Calculated properties

At the LDA level, hydrogen (No. 139) (at 3 GPa) shows a lowest zone-center optical phonon frequency (negative if imaginary) of 261.9 1/cm.
According to r²SCAN, V6InSb (vanadium indium antimonide) (No. 200) has a crystal density of 7.531 g cm⁻³, an average nearest-neighbor distance ⟨dNN⟩ of 2.499 Å, a lattice parameter a of 4.926 Å and a ⟨dNN⟩ (In site, 12-fold coordination) of 2.765 Å.
According to TPSS, In5Ni (P4/mmm) (on the lattice of Mg5Ni) has a DOS within ~0.2 eV of EF of 0.401 states/eV per atom.
According to HSE06, As1 C2 Hf4 Si1 (No. 187) (on the lattice of Ti4SiC2As) has a calculated VBM–CBM gap of 0.0 eV.
At the LDA level, the Sr-Mg-Bi compound Sr2MgBi2 (No. 36) shows an electron band mass of 0.05 m0.
According to HSE06, Cd2 Cs1 K1 Po2 S1 (No. 8) (+2.4% biaxial strain in the (001) plane) has an average volume per atom of 39 Å3/atom.
At the PBEsol level, Ca3PbO5 (calcium lead oxide) (No. 215) shows a lowest zone-center optical phonon frequency (negative if imaginary) of -59.01 1/cm and a refractive index difference ne − no of 0.000.
According to GFN1-xTB (tight binding), ordered BeTe0.75Se0.25 (No. 38) (+2% biaxial strain in the (010) plane) has an average volume per atom of 22 Å3/atom.
According to vdW-DF-cx, SrPt6B2 (strontium platinum boride) (No. 191) has a DOS within ~0.2 eV of EF of 0.275 states/eV per atom.
At the r²SCAN level, ordered Na1.5Li0.5SrO2 (No. 8) (+1% biaxial strain in the (100) plane) shows a lattice parameter a of 13.96 Å, a unit-cell parameter b of 3.690 Å, a cell length c of 6.409 Å, a crystal density of 3.563 g cm⁻³, an average nearest-neighbor distance ⟨dNN⟩ of 2.269 Å and a shortest O–neighbor distance in the first coordination shell of 1.982 Å.
According to PBEsol, Mg3S2Se (R3m) has a lowest zone-center optical phonon frequency (negative if imaginary) of 56.27 1/cm.
According to SevenNet-0 (machine-learned potential), La4 O4 S1 Te1 (No. 65) has a lowest zone-center optical phonon frequency (negative if imaginary) of -34.22 1/cm.
At the LDA level, graphite (carbon) (No. 194) (+2% uniaxial strain along [1-100]) shows a lowest zone-center optical phonon frequency (negative if imaginary) of 44.81 1/cm.
According to HSE06, Be2 S3 Te2 Zn3 (No. 160) has a calculated VBM–CBM gap of 1.5 eV.
At the r²SCAN level, Cd3S2Te (P63mc) shows a calculated smallest direct gap of 0.330 eV.
At the PET-MAD-S 1.6 (machine-learned potential) level, O3 Se1 Si2 (No. 5) shows a bulk modulus B0 of 31 GPa.